Calculated properties

[r²SCAN] Y₅CSe₄ (I4/mmm): L* = 58, CIELAB a* = -1, CIE 1976 b* coordinate = 8, chroma in the CIE L*a*b* colour space = 8
[r²SCAN] MgMoO₄·H₂O (P1̄): B/G = 1.70, longitudinal sound velocity = 5.50 km/s, transverse wave speed cT = 3.16 km/s, Debye sound velocity vD = 3.51 km/s, θ_Debye = 459 K, theoretical minimum κL = 1.3 W m-1 K-1